compound; space group; functional; V/N [Å^3/atom]
Sc3GaN4; R-3m; DFT (PBEsol); 10.7